Q: What does r2SCAN meta-GGA give for the Ge–F complex (Ge_Zr–Fᵢ) in monoclinic zirconium dioxide (charge state -3)?
A: The Zr Bader charge (one atom, 2.9 Å from the defect center) is 2.68 e, the average net Bader charge of 2 oxygen atoms at a distance of 3.2 Å from the defect centre is -1.29 e, the average net Bader charge of 2 oxygen atoms at a distance of 3.6 Å from the defect centre is -1.34 e, the average net Bader charge of 2 oxygen atoms at a distance of 3.8 Å from the defect centre is -1.31 e, the average net Bader charge of 2 zirconium atoms at a distance of 3.9 Å from the defect centre is 2.66 e and the O Bader charge (one atom, 4.1 Å from the defect center) is -1.30 e.